{"compound": "VFeS2F2", "space_group": "Pmm2", "method": "LDA+U", "mean density of states in a window of roughly ±0.2 eV centred on E_F [states/eV per atom]": 0.211, "spin polarization around the Fermi energy [%]": -6.79, "max. atomic spin moment m_s [μB]": 3.786}
{"compound": "ReTaS₂Se₂", "space_group": "No. 187", "method": "DFT (LDA)", "mean density of states in a window of roughly ±0.2 eV centred on E_F [states/eV per atom]": 0.741, "max. atomic spin moment m_s [μB]": 0.000}
{"compound": "RuPdGe", "space_group": "P4/nmm", "system": "+3% biaxial strain in the (001) plane", "method": "DFT-PBEsol", "mean density of states in a window of roughly ±0.2 eV centred on E_F [states/eV per atom]": 1.289, "max. atomic spin moment m_s [μB]": 0.000}
{"compound": "YGe₃ (yttrium germanide)", "space_group": "No. 63", "system": "-3% (001) biaxial strain", "method": "DFT-PBEsol", "mean density of states in a window of roughly ±0.2 eV centred on E_F [states/eV per atom]": 0.302, "E(ε) − E(0) [meV atom⁻¹]": 17.09, "mean biaxial stress (tension positive) [GPa]": -4.808}
{"compound": "HfWN₂ (hafnium tungsten nitride)", "space_group": "No. 187", "system": "at a pressure of 4 GPa", "method": "LDA+SOC", "mean density of states in a window of roughly ±0.2 eV centred on E_F [states/eV per atom]": 0.257, "⟨v_F⟩ [10⁵ m/s]": 2.796}
{"compound": "ZrBaPI", "space_group": "No. 160", "system": "-2.4% biaxial (10-10) strain at constant perpendicular cell length", "method": "DFT-PBE", "mean density of states in a window of roughly ±0.2 eV centred on E_F [states/eV per atom]": 0.357}
{"compound": "AuTlO2", "space_group": "R-3m", "method": "DFT-PBE", "mean density of states in a window of roughly ±0.2 eV centred on E_F [states/eV per atom]": 0.318, "⟨v_F⟩ [10⁵ m/s]": 3.214}
{"compound": "intermetallic CuSn₄", "space_group": "No. 68", "system": "under uniaxial strain of -2% in the [010] direction", "method": "DFT-PBEsol", "mean density of states in a window of roughly ±0.2 eV centred on E_F [states/eV per atom]": 0.454}